Simulation summary

Calculations on ordered HgSi0.5Ge0.5Te (space group Pm) with optB86b-vdW (remark: doubtful: it includes the strain energy of another functional's geometry) yield an energy of mixing from HgGeTe and HgSiTe in the P3m1 structure of 2.174 meV/atom.